Simulation summary

Compound	Symmetry	System	Method	Result
B2 YMg	Pm-3m	(100) surface	r2SCAN	surface energy 1.03 J/m²
Ni3Ag overlayer on Ni(111) (+2% strain, 277 °C)	-	-	RPBE energies in a Boltzmann average over cells with 0 to 3 CO	surface coverage of adsorbed CO 0.27 ML